Simulation summary

Within SevenNet-0 (machine-learned potential), Sb3Se3O [P63/m] is found to have a lowest optical phonon at the zone centre (negative if imaginary) of -57.15 cm⁻¹.

Within SevenNet-0+D3(BJ) (machine-learned potential), NaLaTi2O6 [R3] is found to have a lowest optical phonon at the zone centre (negative if imaginary) of 23.15 cm⁻¹.

TaPd12 [Im-3] was studied in DFT (PBEsol), where its lowest optical phonon at the zone centre (negative if imaginary) equals 68.18 cm⁻¹.

V2WNb2 [R-3m] was studied in MACE-MPA-0 (machine-learned potential), where its lowest optical phonon at the zone centre (negative if imaginary) equals 140.0 cm⁻¹.

LaCoPtSi2 [P4/nmm] was studied in DFT (PBEsol), where its lowest optical phonon at the zone centre (negative if imaginary) equals 84.69 cm⁻¹.

Within DFT (r2SCAN), uranium trioxide [P212121] ([100], [010] shear strain component = +1.8%) is found to have a lowest optical phonon at the zone centre (negative if imaginary) of 64.85 cm⁻¹, a mean electronic relative permittivity of 5.787 and a long-wavelength refractive index (mean over directions) of 2.406.

Within DFT (PBEsol), Co2PtNi [Pmmm] is found to have a lowest optical phonon at the zone centre (negative if imaginary) of 121.1 cm⁻¹.

Nb4AlSn [I422] was studied in MACE-MPA-0 (machine-learned potential), where its lowest optical phonon at the zone centre (negative if imaginary) equals 46.89 cm⁻¹.

Within DFT (r2SCAN), Mg2CuHg3O6 [C2/m] is found to have a lowest optical phonon at the zone centre (negative if imaginary) of -38.48 cm⁻¹.

Within DFT (PBEsol), HfCr3Al2C2 [P3m1] is found to have a lowest optical phonon at the zone centre (negative if imaginary) of 84.93 cm⁻¹.

In experiments on CO2 (solid, Pa-3), the refractive index is 1.41 (at 589 nm). Within DFT (PBEsol), carbon dioxide [P21/c] is found to have a lowest optical phonon at the zone centre (negative if imaginary) of 65.46 cm⁻¹, a mean electronic relative permittivity of 2.991 and a long-wavelength refractive index (mean over directions) of 1.729.

Within CHGNet 0.3.0+D3(BJ) (machine-learned potential), C6H10N2O4 [Ibam] (at 3 GPa) is found to have a lowest optical phonon at the zone centre (negative if imaginary) of 22.69 cm⁻¹.

CaPbY4O8 [F-43m] was studied in MACE-MPA-0 (machine-learned potential), where its lowest optical phonon at the zone centre (negative if imaginary) equals 88.30 cm⁻¹.

AuInSTe [R3m] was studied in DFT (PBEsol), where its lowest optical phonon at the zone centre (negative if imaginary) equals 20.49 cm⁻¹.

Within HSEsol, CsRbPtCl4Br2 [I-4m2] is found to have a lowest optical phonon at the zone centre (negative if imaginary) of 35.98 cm⁻¹.

Li9BiSb2 [Immm] ((001)-plane biaxial strain: -1.5%) was studied in DFT (PBEsol), where its lowest optical phonon at the zone centre (negative if imaginary) equals 47.44 cm⁻¹.